First-principles data

According to LAK with a full core hole on r2SCAN geometries, an O atom (neighbours Ga at 1.81 Å (which has 4 O), In at 2.04 Å (4 O), Zn at 2.40 Å (5 O); 3.43 Å from the defect) at an O vacancy (charge 0; the missing O was bonded to 1 In and 2 Zn; nearest metals In at 2.0 Å, Zn at 2.2 Å, Zn at 2.6 Å, Ga at 3.1 Å and Ga at 3.3 Å) in low-density amorphous InGaZnO<sub>4</sub> (4.75 g/cm³) (remark: such values missed their lab check; a learned potential made the glass; includes a lasting rearrangement of the glass) has a chemical shift of the O K absorption edge onset vs. the same atom with the defect absent of -0.90 eV and an O K-edge XAS centroid shift vs. the same atom in the defect-free structure of -0.26 eV.